Simulation summary

Within RPBE//rev-vdW-DF2, cyclo[CCHCH(O)CHCHCH] adsorbed on Mo(110) (remark: the same calculation in rev-vdW-DF2 missed its lab check; some starts fell apart, so it may be short-lived) is found to have a formation energy (against H2O(g), CH4(g) and H2(g)) of 6.89 eV.

OH adsorbed on the O-precovered (7.3 nm⁻²), Si-terminated (112) surface of tetragonal MoSi2 (surface cell area 1.24 nm²) was studied in rev-vdW-DF2 (remark: this method missed its lab check on clean surfaces; the surface itself rearranges; the layer rearranges into a lower form than its reference; the layer has a lower arrangement that the search missed; may include a further rebuilding of the surface), where its formation energy (against H2O(g) and H2(g)) equals -1.61 eV and its change in adsorption energy from the clean surface (positive if weaker) equals -0.27 eV.